Calculated properties

| Compound | Space group | Method | Result |
|---|---|---|---|
| TlFeO(CO₃) | P2/c, monoclinic | r²SCAN+U | magnetic moment per atom 0.00 Bohr magnetons per atom |
| Mg10MnBi6Te2 | P3m1 | r²SCAN+rVV10 | computed minimum vertical gap of the isolated monolayer minus its band gap 0.04 eV; depth of the highest occupied state below the vacuum level in an isolated layer 4.80 eV; vacuum level difference across the freestanding monolayer 0.00 eV; computed bulk-to-monolayer band-gap widening 0.08 eV; isolated-layer net areal moment density m/A 0 μB per nm² |